First-principles data

Calculations on W substituting for Pt in fluorite-type PtAl2 (Fm-3m) (1 in 8) with HSE06 hybrid DFT yield a density of electronic states g(E) within roughly 0.4 eV on either side of the Fermi level of 0.387 states/eV per atom.
Calculations on Ca4H7F (P-43m, No. 215) with TM yield a conduction-band effective mass of 0.62 mₑ.